Simulation summary

We ran r2SCAN on Li4Ca4Si2S5(0001) surface (R-3m) and found that its surface energy γ is 0.39 J/m². We ran r2SCAN on CsPt4Si4 (I4/m) and found that its cell volume per atom is 18.8 Å³/atom.